Simulation summary

| Formula | Symmetry | Method | Result |
|---|---|---|---|
| Nb3Ge2 | P4/mbm, tetragonal | phonons alone in r²SCAN, at 300 K | electron mean free path λ at 300 K (r2SCAN, with any SOC correction) 2.7 nm; ρ_ph(300 K) from r2SCAN with any SOC correction 64.40 uOhm cm |
| GaZr4N3 | P63/mmc, hexagonal | phonons alone in r²SCAN, at 300 K | electron mean free path λ at 300 K (r2SCAN, with any SOC correction) 5.8 nm; ρ_ph(300 K) 48.54 uOhm cm |
| Pd3AuBi8 | R-3 | the Boltzmann equation for a metal (on r²SCAN's electron-phonon coupling, with PBEsol's spin-orbit correction) | electron mean free path λ at 300 K (r2SCAN, with any SOC correction) 4.7 nm; ρ_ph(300 K) 79.89 uOhm cm; 300 K resistivity of 8-nm-wide square nanowires from r2SCAN, corrected for spin-orbit interaction where applicable 115.1 uOhm cm; τ_Drude (300 K, r2SCAN, SOC-corrected where applicable) 8.9 fs; maximum-to-minimum directional resistivity ratio from r2SCAN with any spin-orbit coupling correction 1.06; lowest principal value of ρ_e-ph at 300 K from r2SCAN with any correction for spin-orbit interaction 77.08 uOhm cm |